First-principles data

tetragonal BaPtC2 (#123)
functional: r²SCAN
formation energy from the elements: -0.3 eV per atom

tetragonal SrRuZnP2 (#129)
functional: r²SCAN
formation energy from the elements: -0.9 eV per atom